Within LDA, the lead magnesium sulfide Pb2MgS3 in I4/mmm (remark: doubtful: it includes the strain energy of another functional's geometry) is found to have a ΔH_f of -0.83 eV per atom.

Within PBEsol, La2Ni3 in Cmce (-1% uniaxial strain along [001]) is found to have an electronic DOS in a window of about ±0.2 eV centered on the Fermi energy of 0.845 states/eV per atom, an elastic strain energy of 0.280 meV/atom and a σ_uniaxial (tensile > 0) of -0.386 GPa.